Computed values

Crystal	Space group	System	Theory	Calculated E_g [eV]
trigonal indium gallium arsenide In2GaAs3	P3m1	-	PBE+D3	0.00
monoclinic Ni2PAsSe6	Cm	-2.4% biaxial strain parallel to (001)	rev-vdW-DF2	0.00